When Pd2AuGaSn (P3m1, No. 156) is calculated with PBEsol, the volume is 18.1 Å3/atom.

When YAg4Al (F-43m) is calculated with LDA, the calculated band gap is 0.00 eV.